YSF (P6_3/mmc) by r²SCAN with independent particles and HSE06's gap => electronic contribution to the relative permittivity at the independent-particle level 4.34, Abbe value 19.2, difference in optical absorption threshold between polarizations 0.05 eV, linear absorption coefficient at a wavelength of 589 nm 0.00 per μm
GaO (Imm2) by r²SCAN+rVV10 with independent particles and HSE06's gap => electronic contribution to the relative permittivity at the independent-particle level 3.90, Abbe value 15.7, difference in optical absorption threshold between polarizations 2.16 eV, theoretical maximum solar cell efficiency for a film 500 nm thick 4.4 %, linear absorption coefficient at a wavelength of 589 nm 0.00 per μm